Simulation summary

formula, symmetry, functional, remark, bulk/shear modulus ratio, longitudinal acoustic velocity [km/s], sound velocity v_T (shear mode) [km/s], mean acoustic wave velocity [km/s], Θ_D [K], lower limit of lattice thermal conductivity [W/(m·K)]
CaSb₄Sr₅, C2/m, r2SCAN+rVV10, -, 2.21, 3.32, 1.77, 1.97, 175, 0.34
Sr(BH4)2, Pbcn, r²SCAN, -, 3.18, 4.39, 2.07, 2.33, 320, 1.0
ScZr2Ru3, P4/mmm, r²SCAN, "metallic, and in good metals electrons carry most of the heat", 2.08, 5.82, 3.15, 3.52, 407, 1.0
C₈H₂₂MnSi₂, P1̄, r2SCAN+rVV10, -, 1.75, 3.92, 2.23, 2.48, 359, 1.1
Au₂CuSc₃Zn₃, P6̄2m, r²SCAN, "metallic, and in good metals electrons carry most of the heat", 2.95, 4.30, 2.08, 2.34, 268, 0.70
Ba₅Sr₃, Pmm2, r²SCAN, "metallic, and in good metals electrons carry most of the heat", 1.51, 2.42, 1.44, 1.59, 119, 0.19
ThFe2Al10, Cmcm, r²SCAN, "metallic, and in good metals electrons carry most of the heat", 1.21, 6.53, 4.10, 4.51, 536, 1.3
AlSe₃Si, P3̄1m, r2SCAN+rVV10, -, 1.73, 3.91, 2.24, 2.49, 261, 0.58
CuIn₄Mg₅, P4/mmm, r²SCAN, "metallic, and in good metals electrons carry most of the heat", 3.16, 3.79, 1.79, 2.01, 216, 0.53
AuGa₃Y₄, Pmm2, r²SCAN, "metallic, and in good metals electrons carry most of the heat", 1.87, 4.43, 2.47, 2.75, 284, 0.63
O₉Rh₂Se₃, P6₃/m, r²SCAN, -, 1.76, 3.84, 2.18, 2.42, 298, 0.78
Ga₂HfPd₄Zr, P6̄m2, r²SCAN, "metallic, and in good metals electrons carry most of the heat", 3.04, 4.80, 2.29, 2.58, 299, 0.79